Computed values

r2SCAN on HSE06 geometries gives Al on Ge's site next to N on O's site in alpha-quartz GeO2 (P3121) (charge +1, spin 1/2, about C1 symmetry, nucleus: Ge with 3 O at 1.72 to 1.77 Å and 1 N at 1.92 Å, 1.92 Å from the atom with the most spin) an e²qQ/h of ⁷³Ge of 28.6 MHz and a spin density integrated over the atom's Voronoi cell of 0.003 electrons.